r2SCAN+rVV10 run on arsenic triselenide (010) [P2₁/c] covered by tungsten diselenide (0001) [P6₃/mmc] finished: work per unit area to separate the interface into two free surfaces = 0.29 J/m^2, closest atomic contact across the interface = 3.29 Å, interface dipole Δ = -0.04 eV
r2SCAN meta-GGA run on Au(001) contact on β-Ga₂O₃(100) with Ga replaced by Hf at the interface, 0.71 × 10¹⁴ atoms per square centimeter (remark: the Fermi level reaches a band edge; an idealized interface; this method failed its lab check on Si and Ge) finished: n-type SBH modulation by the interfacial dopant, relative to the undoped contact = -0.10 eV
r2SCAN+rVV10 run on R-3m MoB2(10-14) on P63mc ZnS(10-10) [4H polytype] finished: closest atomic contact across the interface = 1.92 Å, interface dipole Δ = -0.11 eV
HSE06 hybrid DFT run on substitutional Ga on the Ge or Si site at the SiO₂/Si₀.₇₅Ge₀.₂₅(001) heterointerface, 1.66 × 10¹⁴ atoms per square centimeter (remark: a nearly equal site gives another shift; an idealized interface; this method failed its lab check) finished: interfacial segregation energy relative to bulk Si₀.₇₅Ge₀.₂₅ = -0.08 eV
r2SCAN+rVV10 run on tin selenide (010) [Cmcm] covered by calcium hydride chloride (001) [P4/nmm] finished: work per unit area to separate the interface into two free surfaces = 0.25 J/m^2, closest atomic contact across the interface = 3.42 Å, interface dipole Δ = -0.11 eV
r2SCAN+rVV10 run on rubidium hydride (110) [Fm-3m] covered by germanium telluride (11-20) [R3m] finished: work per unit area to separate the interface into two free surfaces = 0.82 J/m^2, closest atomic contact across the interface = 1.71 Å, interface dipole Δ = 3.89 eV
r2SCAN meta-GGA run on crystalline HfAlC₂/a-ZrO₂, with 7 O/nm² at the interface (remark: a learned potential made the glass; this method failed its lab check) finished: EWF = 4.337 eV
r2SCAN+rVV10 with HSE06 band edges run on ML WSSe (Se side down) on a tin(100) electrode (remark: this method failed a lab check: a barrier's change between two contacts, against spectra) finished: n-type Schottky barrier = 1.02 eV, p-type Schottky barrier = 0.91 eV
r2SCAN meta-GGA run on Gd₃Si₅/silicon(110) metal-semiconductor junction, with segregated Se finished: specific interfacial energy = 0.72 J/m^2
r2SCAN meta-GGA run on Si(111)/CoSi₂(111) heterointerface of type B with Sb atoms occupying Si sites, 1.95 × 10¹⁴ atoms per square centimeter (remark: a lone dopant may differ; an idealized interface; this method failed its lab check) finished: electron injection barrier at the contact = 0.22 eV, Schottky barrier height for holes = 0.56 eV
r2SCAN+rVV10 run on MoTeSe on Mo0.25W0.75Se2 finished: Eb = 17.53 meV Å⁻², interlayer separation = 3.519 Å, interface dipole Δ = 0.06 eV
r2SCAN+rVV10 with HSE06 band edges run on antimony selenide (100) [Pnma]/silicon nitride (10-10) [P6₃/m] interface finished: Ev(Sb₂Se₃) - Ev(Si₃N₄) = 0.88 eV, Ec(Sb₂Se₃) - Ec(Si₃N₄) = -3.57 eV
r2SCAN meta-GGA run on Si₀.₅Ge₀.₅/Si(110) heterostructure with an interfacial Ge or Si atom replaced by Bi, 0.6 × 10¹⁴ atoms per square centimeter (remark: the alloy is an ordered stand-in) finished: solute segregation energy ΔE_seg referenced to a bulk-like site in Si = -0.02 eV, interfacial segregation energy relative to bulk Si₀.₅Ge₀.₅ = 0.00 eV
r2SCAN with hybrid band edges run on amorphous Si0.9P0.1O2.05 on 4H-SiC (remark: a learned potential made the glass; this method failed a lab check: barrier for electrons) finished: Ec(Si₀.₉P₀.₁O₂.₀₅) - Ec(4H-SiC) = 3.389 eV
r2SCAN+rVV10 run on cesium peroxide (011) [Immm] covered by HfGeTe₄(010) [Cmc2₁] finished: work per unit area to separate the interface into two free surfaces = 0.26 J/m^2, closest atomic contact across the interface = 3.65 Å, interface dipole Δ = 2.63 eV
r2SCAN+rVV10 run on lanthanum aluminate (10-14) [R-3c] covered by lanthanum disilicate (011) [P2₁/c] finished: work per unit area to separate the interface into two free surfaces = 0.92 J/m^2, closest atomic contact across the interface = 2.31 Å, interface dipole Δ = -1.77 eV
r2SCAN+rVV10 run on interface between molybdenum(110) and titanium monosilicide (210) (FeB structure) finished: interface spacing = 1.87 Å
r2SCAN meta-GGA run on ScNi₂Ga/3C-SiC(110) metal-semiconductor junction finished: specific interfacial energy = 1.66 J/m^2
r2SCAN meta-GGA run on lithium/AlGaN₂(000-1) metal-semiconductor junction finished: specific interfacial energy = -0.20 J/m^2
r2SCAN+rVV10 run on Pm-3m CuAu3(100) on Pm-3m LaZn(110) finished: work per unit area to separate the interface into two free surfaces = 2.93 J/m^2, closest atomic contact across the interface = 2.45 Å, ΔΦ (CuAu₃ relative to LaZn) = 1.74 eV
r2SCAN meta-GGA run on niobium/F-terminated diamond(110) metal-semiconductor junction finished: specific interfacial energy = -2.42 J/m^2
r2SCAN+rVV10 run on silver indium telluride (001) [I-42d] covered by VTc(100) [Pm-3m] (remark: this method failed a lab check: work of separation) finished: work per unit area to separate the interface into two free surfaces = 2.45 J/m^2
r2SCAN+rVV10 run on magnesium phosphide (110) [Ia-3] covered by Mn₂Au(001) [I4/mmm] finished: closest atomic contact across the interface = 2.36 Å, interface dipole Δ = 0.53 eV
r2SCAN+rVV10 run on F-43m BAs(110) on P-6m2 GaSe(0001) finished: work per unit area to separate the interface into two free surfaces = 0.26 J/m^2, closest atomic contact across the interface = 3.66 Å, interface dipole Δ = 0.04 eV
r2SCAN meta-GGA run on Zn in place of Si at the interface of GaP on Si(001), 1.69×10¹⁴ per cm² finished: solute segregation energy ΔE_seg referenced to a bulk-like site in Si = -0.85 eV
r2SCAN+rVV10 run on interface between CuPd(110) and hafnium oxide (001) (tetragonal zirconia structure) (remark: this method failed a lab check: a work of adhesion's change between two substrates) finished: reversible work per unit area to separate the interface into two free surfaces = 1.26 J/m^2, work of adhesion Wad (at most 2γ_metal) = 1.26 J/m^2, Young contact angle θY = 111 °
r2SCAN+rVV10 run on YNiSb(110) [F-43m] covered by dirhodium phosphide (110) [Fm-3m] (remark: this method failed a lab check: work of separation) finished: work per unit area to separate the interface into two free surfaces = 2.44 J/m^2
r2SCAN+rVV10 run on interface between rhenium(0001) and indium oxide (0001) (corundum structure) (remark: this method failed a lab check: a work of adhesion's change between two substrates) finished: reversible work per unit area to separate the interface into two free surfaces = 1.87 J/m^2, work of adhesion Wad (at most 2γ_metal) = 1.87 J/m^2, Young contact angle θY = 115 °
r2SCAN+rVV10 run on barium trisulfide (100) [P-42₁m] covered by zirconium silicate (100) [I4₁/amd] finished: work per unit area to separate the interface into two free surfaces = 0.59 J/m^2, closest atomic contact across the interface = 2.43 Å, interface dipole Δ = -0.12 eV
r2SCAN with HSE06 band edges run on MgLa/4H-SiC(000-1) metal-semiconductor junction (remark: this method failed its lab check) finished: n-type Schottky barrier = 1.88 eV, p-type Schottky barrier = 1.25 eV
r2SCAN with hybrid band edges run on amorphous Zr0.9Ta0.1O2.05 on GaN (remark: a learned potential made the glass; this method failed a lab check: barrier for electrons) finished: Ec(Zr₀.₉Ta₀.₁O₂.₀₅) - Ec(GaN) = 1.276 eV
r2SCAN+rVV10 run on interface between palladium(111) and lithium chloride (001) (rock salt structure) finished: interface spacing = 2.70 Å